rock-salt CaO (Fm-3m)
functional: G0W0+BSE
binding energy Eb of the lowest-energy direct exciton: 0.594 eV
energy of the lowest optically active exciton: 5.968 eV
n(589 nm) with excitonic effects: 1.885
experiment: refractive index = 1.838 (lime, at 589 nm)

orthorhombic TiVB2 (Pmc2_1, #26), superlattice period 2 + 2
functional: WC
remark: doubtful: it includes the strain energy of another functional's geometry
enthalpy of formation: -0.87 eV/atom